Calculated properties

Compound & System & Functional & Remark & Result \\
\hline
hydroxylated (101) face of α-cristobalite SiO$_2$ with 4.9 OH nm⁻² present as single silanols & band of the bend of OH bonded to Si (mixed with the motion of the slab's own bonds; the lower in wavenumber of 2 such; 2 modes per cell) at the reacting site after the step O-SiMe3* + ZrCl4 → O-ZrCl3* + SiMe3Cl (earlier: SiMe3(NMe2) binds at O-H and loses NMe2 as HNMe2), 1.6 nm² supercell & DFT-PBEsol & such values missed their lab check in r2SCAN+rVV10; the product may have lower forms; less sure, as it couples to atoms that were held & intensity-weighted band center in the harmonic approximation 847 cm-1 \\
β-Si$_3$N$_4$(0001) covered with NH$_2$ (6.0 nm⁻²) and NH (6.0 nm⁻²) & band of the wag of BH2 bonded to B and N (mixed with the twist of BH2 bonded to B and N; the higher in wavenumber of 2 such; one mode per cell) at the reacting site after the step N-H* + B2H6 → N-B2H5* + H2, 1.5 nm² supercell & r2SCAN+rVV10 & such values missed their lab check in r2SCAN+rVV10; the product may have lower forms & harm. freq. 1090 cm-1 \\
a-HfO$_2$ with 6.7 surface OH sites per nm² & band of the Hf-O stretch of O bonded to Hf and Mo (mixed with the Mo-O stretch of OH bonded to Hf and Mo; Hf-O stretch of OH bonded to Hf and Mo; the higher in wavenumber of 2 such; one mode per cell) at the reacting site after the step O-H* + MoO2Cl2 → O-MoO2Cl* + HCl, 1.2 nm² supercell & rev-vdW-DF2 & such values missed their lab check in r2SCAN+rVV10; one small patch, and a learned potential made the glass; the product may have lower forms & harm. freq. 557 cm-1 \\
Si(100)-(2×1), with one H on each dimer atom & band of the C-C stretch of CH bonded to two C and Ru (mixed with the bend of CH bonded to two C and Ru; the 3rd highest in wavenumber of 3 such; 2 modes per cell) at the reacting site after the step Si-H* + Ru(EtCp)(dmpd) → Si-Ru(EtCp)* + Hdmpd (dmpd = 2,4-dimethylpentadienyl), 1.2 nm² cell & DFT-PBEsol & the product may have lower forms & intensity-weighted band center in the harmonic approximation 1349 cm-1 \\
amorphous InGaZnO4 with 6.9 OH per nm² & band of the bend of OH bonded to Hf and In (the higher in wavenumber of 2 such; one mode per cell) at the reacting site after the step O-HfCl3* + H2O → O-HfCl2(OH)* + HCl (earlier: HfCl4 binds at O-H and loses Cl as HCl), 1.2 nm² cell & rev-vdW-DF2 & such values missed their lab check in r2SCAN+rVV10; one small patch, and a learned potential made the glass; other bonds also changed, which the equation doesn't show; the product may have lower forms & harm. freq. 860 cm-1 \\